Simulation summary

Calculations on hexagonal TaCu2 [#191] with LDA yield a lowest optical phonon at the zone centre (negative if imaginary) of 111.2 cm⁻¹.
Calculations on pyroxene-type BiGaO3 (+1.5% biaxial strain in the (010) plane, other dimensions held) with PBEsol yield a lowest optical phonon at the zone centre (negative if imaginary) of 15.31 cm⁻¹, a mean electronic relative permittivity of 5.273 and a long-wavelength refractive index (mean over directions) of 2.296.
With HISS, we obtain for AgGaCl3Br [P1] (-1% uniaxial strain along [100]) a lowest optical phonon at the zone centre (negative if imaginary) of 24.05 cm⁻¹.
With HSE06, we obtain for tetragonal SrTiPt2Ga [#119] (-0.5% biaxial strain in the (001) plane) a lowest optical phonon at the zone centre (negative if imaginary) of 93.70 cm⁻¹.
Calculations on 3R-niobium diselenide (-1% biaxial strain in the (0001) plane) with rVV10 yield a lowest optical phonon at the zone centre (negative if imaginary) of 124.7 cm⁻¹.
Calculations on tetragonal Zr2Au3Ag [#99] with PBEsol yield a lowest optical phonon at the zone centre (negative if imaginary) of 55.44 cm⁻¹.
Calculations on orthorhombic Sc2Se2Te [#71] with PET-OMAD-S+D3(BJ) (machine-learned potential) yield a lowest optical phonon at the zone centre (negative if imaginary) of 51.62 cm⁻¹, a mean lattice thermal conductivity at 300 K of 6.864 W/(m K) and a mean lattice thermal conductivity at 300 K with a single isotope of each element of 6.975 W/(m K).
With HSE06, we obtain for rhombohedral RbTlSn2Cl6 [#146] a lowest optical phonon at the zone centre (negative if imaginary) of 34.48 cm⁻¹.
With PBEsol, we obtain for tetragonal Sc2BiO2 [#139] a lowest optical phonon at the zone centre (negative if imaginary) of 60.40 cm⁻¹.
With GAM, we obtain for tetragonal AgIn3Sb2Te2 [#115] (+1% biaxial strain in the (001) plane) a lowest optical phonon at the zone centre (negative if imaginary) of 28.95 cm⁻¹.
Calculations on monoclinic CsRbOsO2F4 [#8] (-1.5% biaxial strain in the (001) plane) with r2SCAN yield a lowest optical phonon at the zone centre (negative if imaginary) of 56.74 cm⁻¹, a mean electronic relative permittivity of 2.594 and a long-wavelength refractive index (mean over directions) of 1.611.
Calculations on SrMgBiH [P4/nmm] with HSE06 yield a lowest optical phonon at the zone centre (negative if imaginary) of 65.97 cm⁻¹.
With PBEsol, we obtain for hexagonal Rb2CdZnAs2 [#187] a lowest optical phonon at the zone centre (negative if imaginary) of 39.12 cm⁻¹.
With LDA, we obtain for cubic HfCo3B [#221] a lowest optical phonon at the zone centre (negative if imaginary) of 128.6 cm⁻¹.
Calculations on cubic PdZn2 [#225] (on the lattice of PdAl2) with LDA yield a lowest optical phonon at the zone centre (negative if imaginary) of 150.6 cm⁻¹.
Calculations on rhombohedral BaRh2Sb [#166] with HSE06 yield a lowest optical phonon at the zone centre (negative if imaginary) of 53.59 cm⁻¹.